Computed values

Task: estimate the r2SCAN result for TcTe2O6 (P4bm).
Answer: maximum atomic magnetic moment μ_max 1.40 Bohr magnetons, saturation magnetic polarisation J_s 0.00 T and E(lowest non-FM order) − E(FM) -353 meV per magnetic atom

Task: estimate the r2SCAN result for Ni8ZnSi2 (Immm).
Answer: atomic volume 11 A^3/atom

Task: estimate the r2SCAN+rVV10 result for a C13Sb2H2Br6(0 1 9) slab (P-1).
Answer: surface energy σ 0.1 J/m²

Q: What does BEEF-vdW give for ScMo(BO3)2 (C2/c)?
A: The calculated direct gap E_g^dir is 1.45 eV and the bandgap calculated with spin–orbit coupling (SOC) is 1.37 eV.

Task: estimate the r2SCAN result for a K3TlSc2S6(1 1 0) slab (C2/m).
Answer: surface energy σ 0.4 J/m²

Q: What does r2SCAN+rVV10 give for Hf4S5 (Pca2_1)?
A: The E_f is -1.7 eV atom⁻¹.

Q: What does r2SCAN give for a Ti3P-type Ta3Si(1 0 1) slab?
A: The surface energy σ is 2.9 J/m².

Task: estimate the r2SCAN+D4 result for Zr3As2Se4 (Immm).
Answer: total magnetic moment per atom 0.0 Bohr magnetons per atom

Q: What does r2SCAN give for Ni2Pd9CdTe2 (P4/mmm)?
A: The rigidity modulus is 44 GPa and the Young's modulus E is 119 GPa.

Task: estimate the r2SCAN result for SrSc3As3 (P4/nmm) (remark: the magnetic order is undecided).
Answer: total magnetic moment per atom 0.0 Bohr magnetons per atom

Q: What does r2SCAN+U give for NiWSiO6 (P1)?
A: The calculated band gap is 3.0 eV.

Task: estimate the r2SCAN result for a CaAg2F8(0 0 1) slab (P4/mcc).
Answer: surface energy σ 0.4 J/m²